formula	symmetry	system	method	result
Ag2CuSn	Pmm2, no. 25	-2% (001) biaxial strain	DFT (LDA)	volume 16.0 Å3/atom
GeBiSbS4	I-4m2, no. 119	-	DFT-PBE	formation enthalpy -0.21 eV per atom
cubic SrSnO3	-	at a pressure of 7.5 GPa	DFT-PBE	average electron effective mass 0.21 m0
V2CP MAX phase	P63/mmc, no. 194	-	DFT (LDA)	formation enthalpy -0.80 eV per atom